Computed values

In2Ga3P5 [R3m], (11-20) surface, 4.0 Å film
functional: rSCAN
ionization energy: 5.8 eV

Na₃LiAgCl₃Br₂ [Imm2, No. 44], (100) facet, 6.0 Å thin film
functional: hybrid DFT (HSE06)
ionization energy: 5.9 eV

ZrO₂ [P4₂/nmc, No. 137], (100) facet, 3.6 Å thin film
functional: DFT-LDA
ionization energy: 6.4 eV

WSSe [Pm], sheet, 3 layers
functional: PBE+D3(BJ)
remark: doubtful
ionization energy: 4.2 eV